DFT results

Calculations on Li$_2$TiCl$_6$ (#162) with evGW0 yield a calculated band gap of 5.25 eV.